Calculated properties

Within PET-MAD-S 1.6 (machine-learned potential), Y4P2Se3 (P-43m, no. 215) is found to have an E_f of -1.47 eV atom⁻¹.
Within PET-MAD-S 1.6 (machine-learned potential), Zr3CN2 (I4/mmm, no. 139) is found to have an E_f of -1.72 eV atom⁻¹.
Sn4GaBa (P3m1, no. 156) was studied in rVV10 (remark: doubtful: it includes the strain energy of another functional's geometry), where its E_f equals -0.28 eV atom⁻¹.
ReMo2S5Se (Cm, no. 8) was studied in PET-OMat-S (machine-learned potential) (remark: doubtful: it includes the strain energy of another functional's geometry), where its E_f equals -0.66 eV atom⁻¹.
AlNaI4 (Pnma, no. 62) was studied in PBEsol, where its E_f equals -1.07 eV atom⁻¹.
Ge2NCl (Pmn21, no. 31) was studied in rev-vdW-DF2, where its E_f equals -0.25 eV atom⁻¹.
NbS2Br2 (C2/m, no. 12) was studied in rev-vdW-DF2 (remark: doubtful: it includes the strain energy of another functional's geometry), where its E_f equals -1.09 eV atom⁻¹.
Within PBEsol, Cu4Ru4Zr2YTb (P3m1, no. 156) is found to have an E_f of -0.23 eV atom⁻¹.